PBE gives C14 SrMg2 (space group P63/mmc) a density of states within about 0.4 eV of the Fermi energy of 0.772 states/eV per atom.
PBE predicts that a neutral vacancy on the Si sublattice (site 3 of 4) in SnSi4C3Ge2 (space group P3m1, #156) (30 atoms per supercell) has a density of states within about 0.4 eV of the Fermi energy of 0.245 states/eV per atom.
r2SCAN+rVV10 gives As substituting for P (next to 2 Mo and 4 W) in TaWMo2P4 (space group Pmm2) (under -0.8% of biaxial strain in the (001) plane (on the ordered crystal's own axes), 25% As) a density of states within about 0.4 eV of the Fermi energy of 0.348 states/eV per atom.
PBE predicts that a substitutional P impurity at the Ge site in Si3CGe2 (space group Imm2, #44) (10% P-doped) has a density of states within about 0.4 eV of the Fermi energy of 0.109 states/eV per atom.